Task: estimate the r2SCAN+rVV10 result for a surface Si atom (bonded to 3 Co and 3 Si, and to C of the adsorbate; level with the adsorbate-free surface's top heavy atom; one of 2 alike) beside reacted AlEt3 (split into C2H5Al (on Co and Si) and 2 × C2H5 (on Si)) on bare CoSi2(111), ending in a Si-Co-Si trilayer (coverage 0.91 per nm²) (remark: other products may be lower).
Answer: shortest Si–Co bond 2.33 Å, max. Si-Co bond distance 2.36 Å, shortest Si–Si bond length 2.55 Å, longest Si–Si bond 2.58 Å and Si–C(ads) bond length 1.92 Å